Calculated properties

a 4-atom Pt cluster on bare TiN(111), ending in Ti, lowest form found, unreacted with the surface / PBEsol (remark: the same calculation in r2SCAN+rVV10 missed its lab check; includes a change of the slab's own moment; a larger cell may hold a lower, longer shape; the slab's magnetism may be an artefact) / per-atom dissociation energy of the supported cluster into isolated adatoms 0.13 eV / adatom detachment energy (one atom, final state an isolated adatom) 0.21 eV / energy per atom relative to the bulk metal -1.11 eV / energy cost of dividing into two surface-bound clusters with 2 and 2 atoms 0.35 eV
Mo_2/Si(100)-p(2×2), clean, asymmetric dimers, lowest-lying isomer found, unreacted with the support / PBEsol (remark: the same calculation in r2SCAN+rVV10 missed its lab check; may include a change of the surface itself; rests on an intact structure that is metastable against reacting with the surface) / per-atom dissociation energy of the supported cluster into isolated adatoms -0.10 eV / adatom detachment energy (one atom, final state an isolated adatom) -0.20 eV / energy per atom relative to the bulk metal 1.60 eV / average energy per atom needed to remove all atoms of the cluster from the surface to vacuum as free atoms 5.52 eV
W_n (n = 2) on O-precovered Ru(0001) (¼ ML O in hcp hollows, 2×2 periodicity), energetically lowest form found, including reactive binding to the surface / r2SCAN+rVV10 (remark: this method missed its lab check; it reacts with the surface, and a lower structure may well be missing; the slab's magnetism may be an artefact) / per-atom dissociation energy of the supported cluster into isolated adatoms 0.92 eV / energy per atom relative to the bulk metal -0.18 eV / average energy per atom needed to remove all atoms of the cluster from the surface to vacuum as free atoms 8.53 eV